Within r²SCAN, AcSbTe (space group Pnma, No. 62) is found to have a magnetic moment per atom of 0.00 μB per atom.